First-principles data

| Crystal | Space group | Case | Theory | Remark | Result |
|---|---|---|---|---|---|
| Cu3Au4 | No. 139 | - | EAM (force field) | doubtful: it relaxed to a cell whose proportions differ from the given one's by over 8% | bulk modulus B 189 GPa |
| Ga5PtRh4 (101) | No. 123 | t_film = 8.6 Å | DFT-r2SCAN | - | electron work function 4.1 eV |
| PtPd3Ni4 | I4/mmm | (100) surface, 7.5 Å film | DFT-r2SCAN | - | surface energy γ 2.0 J m⁻² |
| ordered Hf0.5Zr0.5Ag | - | (110)-oriented slab, thickness t ≈ 7 Å | DFT-PBEsol | - | electron work function 4.2 eV |
| Al2CuCo3 (110) | No. 99 | t_film = 7.9 Å | DFT-r2SCAN | - | magnetic moment per atom 0.8 μB/atom |
| CaTi2O4 | Cmcm | - | PBEsol+DMFT | - | largest long-lived d-shell local moment in the paramagnetic state 0.214 μB; largest instantaneous d-shell magnetic moment 1.336 μB; ratio of the quasiparticle effective mass to the band mass 1.433 |
| MgLa2GeO6 | R-3 | Cu substituting for Ge, 1 in 4 | PBEsol+U | - | cell spin magnetic moment 1.001 μB; largest local spin magnetic moment μ_spin 0.727 μB |
| ZnTi3N | No. 221 | neutral Ti antisite on the Zn site (TiZn), calculated in a cell of 35 atoms | DFT-r2SCAN | - | average DOS within approximately ±0.4 eV of the Fermi level 0.675 states/eV per atom |
| Tl2SnF2Br2Cl2 | C2/m | - | rev-vdW-DF2 | - | V/N 26 Å^3/atom |
| In4AuBa2Ge3 | No. 21 | Ga incorporated on the Ge sublattice (GaGe) (4-fold site), 1 out of 9 | DFT-r2SCAN | - | average DOS within approximately ±0.4 eV of the Fermi level 0.355 states/eV per atom |
| NiPdIr2 (11-20) | No. 166 | t_film = 8.1 Å | MACE-MPA-0 (machine-learned potential) | - | surface energy γ 2.3 J m⁻² |
| CuPt5 | No. 12 | - | DFT-HSE06 | doubtful: it includes the strain energy of another functional's geometry | formation energy from the elements -0.1 eV/atom |
| Mo5W2Nb5 | No. 12 | vanadium incorporated on the Nb sublattice (next to 6 Mo, 6 Nb and 2 W), 1 out of 15 | rev-vdW-DF2 | - | average DOS within approximately ±0.4 eV of the Fermi level 0.620 states/eV per atom |
| ReTl2Cl2Br4 (110) | No. 12 | t_film = 17.2 Å | DFT-HSE06 | not the ground state | calculated bandgap 2.4 eV |
| CoMn3 | No. 123 | - | DFT-PBEsol | doubtful | average DOS within approximately ±0.2 eV of the Fermi level 0.918 states/eV per atom; average Fermi velocity 2.053 10⁵ m/s; electron spin polarization in an energy window around EF 70.04 %; shear modulus (VRH average) 105.3 GPa; polycrystalline Young's modulus (Hill) 268.4 GPa; elastic modulus C11 291.6 GPa |
| CaZnIn | P-62m | - | DFT-HSE06 | - | average DOS within approximately ±0.2 eV of the Fermi level 0.446 states/eV per atom |
| In2AgNi3 | No. 187 | - | BLYP | - | average DOS within approximately ±0.4 eV of the Fermi level 0.720 states/eV per atom |
| Ni2PtCo2 (10-11) | No. 166 | t_film = 8.9 Å | DFT-PBEsol | - | electron work function 4.9 eV |
| V2Ti (10-10) | No. 194 | t_film = 4.3 Å | SOGGA | - | electron work function 4.0 eV |
| Fe5Ni7 | C2/m | - | DFT-r2SCAN | - | V/N 11 Å^3/atom |
| CdPb4S5 (100) | No. 71 | t_film = 8.2 Å | revTPSS | doubtful: the cells may differ in a second way, such as a distortion that only some of them made, so their differences needn't come from the stated change | ionization energy 4.7 eV |
| YGeS (101) | No. 129 | t_film = 17.2 Å | DFT-PBEsol | - | electron work function 4.3 eV |
| MnLaSiN | No. 129 | neutral Si vacancy (VSi), 32-atom cell, μi = μi(pure element) | DFT-PBEsol | - | defect formation energy 4.0 eV |
| Cd2NaCsSb2 | No. 164 | As incorporated on the Sb sublattice (AsSb), 1 out of 8 | DFT (LDA) | - | average DOS within approximately ±0.4 eV of the Fermi level 0.159 states/eV per atom |
| InPd2Hf (110) | No. 123 | t_film = 9.5 Å | DFT-HSE06 | - | electron work function 4.2 eV |
| Mn3Si4 (001) | No. 139 | t_film = 9.2 Å | DFT-r2SCAN | - | electron work function 4.0 eV |
| Ga3PtBa (100) | No. 107 | t_film = 6.7 Å | DFT-HSE06 | - | calculated bandgap 0.0 eV |
| Hf2V3Fe | P63/mmc | (10-10) surface, 4.4 Å film | DFT-HSE06 | - | average DOS within approximately ±0.2 eV of the Fermi level 0.666 states/eV per atom |
| Sc2PdSi2 | P4/mbm | - | DFT-PBEsol | without LO-TO splitting | highest phonon wavenumber at q = 0 (without LO–TO splitting) 415 cm^-1 |
| ZnRe2O8 | P-3m1 | sheet, 1 layer | TASK | - | conduction band minimum below the vacuum level 4.5 eV |
| Rh2SrB2 (010) | No. 70 | t_film = 7.0 Å | DFT-r2SCAN | - | electron work function 3.8 eV |
| Zr2Hf6CN7 | No. 47 | neutral Hf vacancy (VHf) (site 1 of 4), calculated in a cell of 32 atoms | DFT-HSE06 | - | average DOS within approximately ±0.4 eV of the Fermi level 0.210 states/eV per atom |